Simulation summary

## CaCuScS3 (P21/m)
HSEsol results
net magnetic moment: 0.00 μB per atom

## V11Co2Rh3 (P-4m2)
r²SCAN results
net magnetic moment: 0.15 μB per atom

## YBS3 (Pna21, orthorhombic)
DD-r²SCANH with spin-orbit coupling results
excess of the least direct gap over the band gap by DD-r2SCANH: 0.08 eV

## Ca2Hg2FeO5 (R-3m)
r²SCAN+U results
largest atomic moment: 3.70 μB
magnetisation: 0.00 T
lead of parallel spins over the best other order: -102 meV per magnetic atom

## NaMnO2 (I41/amd, tetragonal)
r²SCANh results
net magnetic moment: 0.00 μB per atom

## (C4H8O2)(Br2) (C2/m, monoclinic)
vdW-DF2 results
net magnetic moment: 0.00 μB per atom

## SrCuIO6 (R3, rhombohedral)
r²SCAN+rVV10 results
remark: the magnetic order is undecided
largest atomic moment: 1.00 μB
magnetisation: 0.18 T
lead of parallel spins over the best other order: 0.1 meV per magnetic atom

## CuCr2S3Cl (R-3m, rhombohedral)
r²SCAN results
formation energy: -0.97 eV per atom

## TlCu2Te2 (I4/mmm, tetragonal)
r²SCAN results
formation energy: -0.20 eV per atom
experimental value: formation enthalpy -92 kJ/mol (298 K, EMF)

## Cs2Co2O5 (P-3c1)
a learned potential, on a structure that the potential relaxed and DFT didn't results
volume by a learned potential, on a structure that it relaxed and DFT didn't: 22.84 Å³ per atom
formation energy by a learned potential, on a structure that it relaxed and DFT didn't: -1.174 eV per atom
energy above rivals by a learned potential, on a structure that it relaxed and DFT didn't: 215 meV per atom

## K2Be3Se4 (Ibam, orthorhombic)
r²SCAN results
volume: 21.8 Å³ per atom

## B2O2NH (Cc, monoclinic)
the Bethe-Salpeter equation (on r²SCAN's bands) results
binding energy of the lowest singlet exciton by the Bethe-Salpeter equation: 1.962 eV
height of the first bright exciton above the lowest singlet: 0.000 meV
total oscillator strength of the first bright exciton: 2.40 per nm³
best-polarised oscillator strength of the first bright exciton: 7.2 per nm³
height of the lowest singlet exciton above the lowest triplet: 422.1 meV